Q: What does r²SCAN+rVV10 give for an S vacancy with added 2 F near the interface of amorphous HfO2 on monolayer WS2 (1.5 Å into the monolayer WS2 from interface 1) (remark: one site in one model; one charge is only metastable; includes a wider rearrangement of the stack; the same calculation in HSE06 missed its lab check)?
A: The E_t − E_V (+1/0, ML WS2) is -0.22 eV.